* KHgAs in P63/mmc: r²SCAN+rVV10 magnetic moment per atom 0.00 μB per atom
* K3Co2Se3F in Amm2: r²SCAN+rVV10 (remark: the magnetic order is undecided) magnetic moment per atom 0.00 μB per atom